crystal & system & method & remark & result \\
\hline
gaseous TaOI2⁻ & triplet, anion of: diiodooxotantalum & r²SCAN-D4//ωB97X-D3(BJ) & the singlet is spin-contaminated, so the true gap may differ much; a ground state's spin is unsure & singlet–triplet electronic energy gap (E_S − E_T) 0.05 eV \\
the reaction SiHF3* → SiF3* + H* on Si-terminated Mo3Si(110) & - & RPBE//rev-vdW-DF2 & the top lies below the separated reactants or products & forward activation barrier from the adsorbed reactant -0.01 eV; E_TS − E(gas-phase reactant) -0.13 eV \\
the gas-phase reaction Ga(OH)2 → Ga(OH) + OH & - & a collision-limit estimate on r²SCAN-D4//PBE0-D3(BJ) & not checked against measurements & log10(k∞,max/s⁻¹) at 200 °C -7.6; log10(k∞,max/s⁻¹) at 300 °C -3.3; log10(k∞,max/s⁻¹) at 400 °C -0.3 \\
one Mo atom on free-standing monolayer h-BN with a 21.8° tilt boundary of pentagons and heptagons, with B-B bonds & where it lands from above, in a periodic sheet of 96 atoms & r²SCAN+rVV10 & the cell has a second, opposite boundary & top filled electronic level, measured from the vacuum level on the side where the atom sits -4.32 eV; lowest unoccupied level relative to vacuum on the atom side -2.49 eV \\
In-Ga-Zn oxide (amorphous, 1:3:2 metal atomic ratio) & Zn atom (bonded to 4 O; to 5 O without the defect; 2.92 Å from the defect) at interstitial H (charge -1; as H on metal; nearest metals Ga at 1.6 Å, Ga at 2.4 Å, Zn at 2.4 Å, Ga at 2.8 Å and Zn at 2.9 Å) & DFT (r2SCAN) & such values missed their lab check; a learned potential made the glass; usually not the lowest form at this charge; includes a lasting rearrangement of the glass & nuclear quadrupole coupling constant C_Q of ⁶⁷Zn 31.4 MHz; asymmetry parameter η of the electric field gradient tensor 0.25 \\
amorphous In-Ga-O with In:Ga = 1:1 & In atom (bonded to 6 O; 2.85 Å from the defect) at interstitial H (charge -1; as a hydroxyl; nearest metals Ga at 2.3 Å, In at 2.5 Å, In at 2.7 Å, In at 2.7 Å and In at 2.9 Å) & DFT (r2SCAN) & not checked against measurements; a learned potential made the glass; metals trap two of the electrons, and in HSE06 such forms are almost never as stable as charge +1; without the cell's charged background, about 0.2 eV higher per unit of positive charge; with the core hole its sign may differ & initial-state ΔBE(In 1s) vs. the In mean in the defect-free film -0.12 eV; change in the atom's initial-state In 1s binding energy on introducing the defect 0.08 eV \\
hydroxylated m-ZrO2(-111) with 4.5 bridging OH/nm² & reaction O-[C4H12NSi]* + MoO2Cl2 → O-MoOCl2(O[C4H12NSi])* at a full inhibitor layer of bis(dimethylamino)dimethylsilane (bound by SiMe2(NMe2)2 + H* → SiC4H12N* + C2H7N; 2.3 per nm²), 10 Pa gas pressure, 1.33 nm² cell & transition-state theory on r²SCAN+rVV10 & not checked against measurements; from a constrained structure, not a true saddle; the product can fall back, so it assumes a further step that takes 1 s; the reference layer relaxed to a lower form; the top may be a constrained point on the way into the layer; with estimated vibrations & log10 of net reaction events per site per second at 250 °C, disregarding competing reactions -16.3; log10 of net reaction events per site per second at 400 °C, disregarding competing reactions -15.9; log10 of net reaction events per site per second at 550 °C, disregarding competing reactions -15.7 \\
organosilicate glass (SiCOH) with CH3/Si = 2/3 (Si27C18O45H54 model) & reaction Si-O + CH3OH → Si-OCH3 + H-O of one molecule with one Si-O bond, one bond selected for low TS and product energies, r = 1.63 Å, CN(attacked Si) = 4 O, CN(leaving O) = 2 Si, angle at the leaving atom 126° & PBE0-D3(BJ) on r²SCAN+rVV10 geometries & not checked against measurements; the glass is a bond-switching model & E(pre-reaction complex) − E(empty glass) − E(free molecule) -0.49 eV \\